Simulation summary

| Compound | Symmetry | Functional | Energy of formation [eV per atom] |
|---|---|---|---|
| Na2LiRhH6 (sodium lithium rhodium hydride) | Fm-3m | MACE-MPA-0 (machine-learned potential) | -0.40 |